First-principles data

We ran r²SCAN+rVV10 on CrBa₂Se₄ (Pnma, no. 62) and found that its effective density of states at the valence band edge at 300 K is 2.2e+19 cm⁻³, its spacing between the uppermost valence band and the next one of like spin is 0.00 eV and its energy distance to the opposite-spin VBM is 0.67 eV.

We ran r²SCAN+rVV10 on PaLi₂RbBr₈ (C2/m, no. 12) and found that its effective density of states at the valence band edge at 300 K is 2e+20 cm⁻³ and its energy separation ΔE to the next valence band is 0.10 eV.

When C₁₄H₁₆N₆NiO₄S₂ (P-1, no. 2) is calculated with r²SCAN+rVV10, the effective density of states at the valence band edge at 300 K is 7e+20 cm⁻³, the spacing between the uppermost valence band and the next one of like spin is 0.09 eV and the energy distance to the opposite-spin VBM is 0.07 eV.

When K2UBr2Cl4 (C2/m) is calculated with r²SCAN+U, the effective density of states at the valence band edge at 300 K is 5e+20 cm⁻³, the spacing between the uppermost valence band and the next one of like spin is 0.00 eV and the energy distance to the opposite-spin VBM is 1.12 eV.